{"formula": "orthorhombic indium gallium aluminum phosphide In₂GaAl₄P₇", "sg": "Imm2", "case": "cadmium substitutional on indium, 1 in 4", "xc": "PBEsol", "calculated largest energy gap near the Fermi level [eV]": 0.987, "calculated HOMO-LUMO energy gap ΔEHL [eV]": 0.000}
{"formula": "rhombohedral calcium scandium selenide CaScSe₂", "sg": "R3̄m", "xc": "SOGGA", "remark": "doubtful: it includes the strain energy of another functional's geometry", "ΔHf [eV atom⁻¹]": -1.79}
{"formula": "tetragonal intermetallic Sc₂RuZn₄", "sg": "P4/nmm", "case": "copper substitutional on zinc, 1 in 16", "xc": "HSE03", "near-Fermi-level density of states (DOS, window half-width ≈ 0.4 eV) [states/eV per atom]": 0.313}
{"formula": "AgC4NH3I", "sg": "P-1", "case": "neutral C vacancy (site 4 of 4), 60-atom cell, from the pure elements", "xc": "LDA", "remark": "doubtful: it includes the strain energy of another functional's geometry", "formation energy E_f [eV]": 3.13}
{"formula": "tetragonal intermetallic TiNb₂Mo₅", "sg": "I4/mmm", "xc": "PET-OMAD-S (machine-learned potential)", "polycrystalline shear modulus in the Voigt-Reuss-Hill approximation [GPa]": 58.38, "isotropic Young's modulus in the Voigt–Reuss–Hill (VRH) scheme [GPa]": 160.2, "max. Γ phonon freq. (computed cell) [cm^-1]": 276.5, "ΔH_mix relative to Ti₃Mo₅ (Im3̄m) and Nb₃Mo₅ (Im3̄m) [meV per atom]": -6.017, "polycrystalline Poisson's ratio ν (Hill average)": 0.372, "longitudinal sound speed in the polycrystalline material [km/s]": 5.518}
{"formula": "orthorhombic vanadium titanium oxide V₂TiO₅", "sg": "Cmcm", "xc": "PBEsol", "volume per atom [Å³ per atom]": 11.0}
{"formula": "Sc3BiTe2", "sg": "I4/mmm", "xc": "PET-OMAD-S (machine-learned potential)", "ΔHf [eV atom⁻¹]": -1.06}
{"formula": "monoclinic nickel tantalum sulfide NiTa₂S₆", "sg": "C2/m", "case": "two-dimensional crystal, 2 layers", "xc": "r²SCAN+D3(BJ)", "near-Fermi-level density of states (DOS, window half-width ≈ 0.2 eV) [states/eV per atom]": 0.127}
{"formula": "tetragonal intermetallic Fe₂IrAl₃", "sg": "P4/mmm", "case": "(1 0 1) surface, 11.0 Å film", "xc": "r2SCAN", "remark": "doubtful", "E_vac − EF [eV]": 4.10}
{"formula": "tetragonal intermetallic Ca₅Au₄In", "sg": "P4/mmm", "xc": "PET-OMAD-S (machine-learned potential)", "volume per atom [Å³ per atom]": 23.6}
{"formula": "orthorhombic intermetallic Ba₃Sr₂Ca", "sg": "Cmmm", "case": "(1 0 0) surface, 16.6 Å film", "xc": "HSE06", "remark": "doubtful: it includes the strain energy of another functional's geometry", "γ_surf [J m-2]": 0.32}
{"formula": "PtTe", "sg": "R-3m", "case": "W substituting for Pt, 1 in 14", "xc": "rVV10", "ΔE_sub [eV]": 1.77}